crystal & symmetry & theory & density of states N(E) averaged over approximately EF ± 0.2 eV [states/eV per atom] & isotropic shear modulus μ (Hill approximation) [GPa] & modulus of elasticity (Hill average) [GPa] & νH & polycrystalline longitudinal sound velocity [km/s] & polycrystalline transverse sound velocity [km/s] \\
\hline
Ga3AsS2 & Immm & DFT (PBEsol) & 0.253 & 43.66 & 110.8 & 0.270 & 5.044 & 2.833 \\